Simulation summary

MgCu2-type PuNi<sub>2</sub>
functional: LDA
heat of formation: -0.39 eV/atom

Ni6PtGe4 (space group P3m1)
functional: LAK
remark: doubtful: it includes the strain energy of another functional's geometry
heat of formation: -0.11 eV/atom